Al-doped Ir Σ5 (210)[001] symmetric tilt grain boundary (fcc), solute concentration at the boundary of 1 atom/0.83 nm²
functional: PBEsol
remark: the same calculation in r2SCAN missed its lab check
solute binding energy at the most stable site relative to a substitutional site in bulk Ir, negative if bound: -0.46 eV

rhombohedral ZnInGaO4 (indium gallium zinc oxide) (R3m, No. 160), Zn-site Zr, ordered model, q = +2
functional: PBEsol
remark: its small supercell probably lowers the symmetry
on-site force constant of Zr along the softest direction: 27.6 eV/Å²
on-site force constant of Zr along the intermediate principal axis: 27.8 eV/Å²
maximum principal value of the onsite force-constant tensor Φii of the zirconium atom: 28.0 eV/Å²

amorphous InGaZnO_x (In/Ga/Zn molar ratio 3/1/2), O atom (of those within 4 Å) whose 1s level changes most at an O vacancy holding one H (charge +1)
functional: LAK ΔSCF on r2SCAN geometries
remark: not checked against measurements; a learned potential made the glass; some sites aren't minima in HSE06; some sites include a lasting rearrangement of the glass
1σ spread of the O 1s core-level binding-energy shift over 19 sites: 0.42 eV

InAl7N8 (Cm), Ru on Al's site, an ordered alloy, on the 4b site with 4 N neighbours at a mean 1.90 Å, with the pure elements as reservoirs
functional: rev-vdW-DF2 with HSE06 band edges
remark: not checked against measurements
formation energy with the Fermi level at midgap: 6.21 eV
most stable charge state with the Fermi level at midgap: 1 e

gas-phase reaction GeH2Br2 → GeHBr2 + H
functional: a collision-limit estimate on CCSD(T)//PBE0-D3(BJ)
remark: not checked against measurements
log10(k∞,max/s⁻¹) at 200 °C: -20.0
log10(k∞,max/s⁻¹) at 300 °C: -13.6
log10(k∞,max/s⁻¹) at 400 °C: -9.0

oxygen vacancy in amorphous In–Ga–Zn–O (In:Ga:Zn = 2:1:3), structure 5, 162 atoms per cell
functional: HSE06 (relaxed in HSE06) + transition-state theory with r2SCAN prefactors
remark: a learned potential made the glass; not checked against measurements
log10 D_eff [cm²/s] (T = 100 °C, EF = CBM, trapping at q = 0): -21.3
log10 D_eff [cm²/s] (T = 200 °C, EF = CBM, trapping at q = 0): -17.3
log10 D_eff [cm²/s] (T = 300 °C, EF = CBM, trapping at q = 0): -14.6
log10 D_eff [cm²/s] (T = 400 °C, EF = CBM, trapping at q = 0): -12.7

clean Cu(111), ordered monolayer of the sulfonic acid C4H10O3S (R-SO3H → RSO3* + ½ H2, R = butyl), 5.21 molecules per square nanometre, with 2 in the computational cell
functional: BEEF-vdW on rev-vdW-DF2 geometries
remark: not checked against measurements
ΔE_rxn per molecule (vs uncoated surface + gas, negative if favourable): -0.66 eV
surface work function prior to functionalisation: 4.99 eV

solid Mn(CO)5H, molecular crystal, space group C2/c, 4 formula units per primitive cell
functional: r2SCAN+rVV10//rev-vdW-DF2
remark: the same calculation in rev-vdW-DF2 missed its lab check on differences between like compounds; melting and decomposition are ignored
log₁₀(P_sat/Pa) at -100 °C: -4.1
log₁₀(P_sat/Pa) at -50 °C: 0.2
log₁₀(P_sat/Pa) at 0 °C: 2.9
log₁₀(P_sat/Pa) at 25 °C: 3.9
T_sub(P_vap = 1 Torr): 257 K

Si0.75Ge0.25(110)/SiO2 heterostructure with the Si0.75Ge0.25 epitaxially strained to Si, Si atom (bonded to 4 O at 1.60 to 1.63 Å; 5.0 Å into the amorphous SiO2 from the interface) in a stack
functional: HSE06 ΔSCF
remark: atoms' shifts narrowly missed their lab check; one small model of the interface; the frozen core made Si's shifts 12% too large in test molecules; includes this model's interface dipole
ΔEB(Si 2p) referenced to the average line position inside the Si0.75Ge0.25: 4.07 eV

O vacancy near the interface, SiO2 on Si3N4, a-SiO2 side, 4.0 Å from interface 1, site with 2 Si nearest neighbors
functional: r2SCAN
remark: one site in one model; shallow levels aren't counted
equilibrium charge state over the entire bandgap of amorphous Si3N4: 0.00 e

Ru(10-15) slab with adsorbed cyclo[C(CH(CH3)2)CHCHC(CH3)(O)CHCH]
functional: r2SCAN+rVV10//rev-vdW-DF2
remark: the same calculation in rev-vdW-DF2 missed its lab check
ΔEf (vs. CH4(g), H2O(g), H2(g)): 7.08 eV

decomposition of chemisorbed or physisorbed C2H2 to surface-bound CHC and H on Hf/N-terminated HfN(100)
functional: r2SCAN+rVV10//rev-vdW-DF2
remark: the same calculation in rev-vdW-DF2 missed its lab check
TS energy vs. gas-phase reactant: -1.29 eV

the gas-phase dissociation BiF⁺ → Bi + F⁺
functional: ωB97M-V//ωB97X-D3(BJ)
remark: not checked against measurements
D(0 K): 13.04 eV

amorphous indium gallium oxide with an atomic In:Ga ratio of 2:1, In atom (bonded to 6 O; 3.49 Å from the defect) at interstitial H (charge +1; as a hydroxyl; nearest metals Ga at 2.5 Å, Ga at 2.6 Å, Ga at 2.6 Å, In at 2.8 Å and In at 2.9 Å)
functional: LAK on r2SCAN geometries
remark: such values missed their lab check, which had only other elements; a learned potential made the glass
¹¹⁵In nuclear quadrupole coupling constant (C_Q): -155 MHz

amorphous indium gallium oxide with an atomic In:Ga ratio of 1:5, Ga atom (bonded to 5 O; 2.47 Å from the defect) at interstitial H (charge -1; as H on metal; nearest metals Ga at 1.7 Å, In at 2.3 Å, Ga at 2.5 Å, In at 2.8 Å and In at 3.1 Å)
functional: r2SCAN
remark: not checked against measurements; a learned potential made the glass; usually not the lowest form at this charge; without the cell's charged background, about 0.2 eV higher per unit of positive charge; with the core hole its sign may differ
initial-state ΔBE(Ga 1s) vs. the Ga mean in the defect-free film: -0.52 eV
initial-state gallium 1s core-electron binding energy minus that of the same atom without the defect: -0.09 eV

an O vacancy near the interface of amorphous SiO2 on amorphous InGaZnO4 (model 2), 5.7 Å into the amorphous SiO2 from interface 1, at a site bonded to 2 Si
functional: HSE06
remark: one site in one model; this method missed its lab check
trap energy ET − EV for the +2/0 transition, with respect to the a-InGaZnO4 valence band: 1.64 eV
EC − Et (+2/0, a-InGaZnO4): 0.98 eV
trap energy ET − EV for the +2/0 transition, with respect to the a-SiO2 valence band: 2.80 eV
EC − Et (+2/0, a-SiO2): 4.67 eV